Calculated properties

compound, theory, remark, "energy of formation from H₂O(g), CH₄(g) and H₂(g) [eV]"
HCOO/Ir(111), optB88-vdW//rev-vdW-DF2, the same calculation in rev-vdW-DF2 missed its lab check, 0.99